Computed values

Q: What does DFT (r2SCAN) give for Ga-site-doped GaAs (F-43m) with 6.9×10²⁰ Al atoms per cm³ (3.12% of that sublattice) (periodically repeated neutral impurity with -43m point symmetry, at the pure host's r2SCAN lattice constants) (remark: not checked against measurements)?
A: The mean nearest-neighbor distance of Al is 2.452 Å, the displacement of Al from the lattice site is 0.00 Å and the mean nearest-neighbor distance of the replaced atom in the undoped host is 2.454 Å.